First-principles data

## Ge2As2Te5 (P-3m1)
HSE06 + spin-orbit coupling results
σ_a/τ (undoped, 300 K): 0.0032 ×10¹⁸ per Ω m s
σ_a/τ (undoped, 600 K): 0.46 ×10¹⁸ per Ω m s
σ_a/τ (undoped, 900 K): 3.0 ×10¹⁸ per Ω m s
σ_cc/τ at zero doping and T = 300 K: 0.0017 ×10¹⁸ per Ω m s
σ_cc/τ at zero doping and T = 600 K: 0.22 ×10¹⁸ per Ω m s
σ_cc/τ at zero doping and T = 900 K: 1.5 ×10¹⁸ per Ω m s

## MgAl₂Se₄ (I4̄), electrons in the conduction band
HSE06 + spin-orbit coupling results
Seebeck coefficient S at T = 900 K and doping concentration 1e+18 cm⁻³: -586 uV/K
Seebeck coefficient S at T = 900 K and doping concentration 1e+19 cm⁻³: -390 uV/K
Seebeck coefficient S at T = 900 K and doping concentration 1e+20 cm⁻³: -215 uV/K
Seebeck coefficient S at T = 900 K and doping concentration 1e+21 cm⁻³: -87 uV/K

## MnFe3Te4 (Cm)
r²SCAN+U and HSE06 results
remark: signs depend on the cell's orientation
piezo coefficient d31: 3.3 pC/N
piezo coefficient d32: -1.9 pC/N
piezo coefficient d33: -0.5 pC/N
piezo coefficient d35: -1.5 pC/N

## CuAu-ordered GaAlAs2 (P-4m2)
r2SCAN meta-GGA results
average linear thermal expansion coefficient at 1000 K: 6.3 ppm/°C
average linear thermal expansion coefficient at 1300 K: 6.3 ppm/°C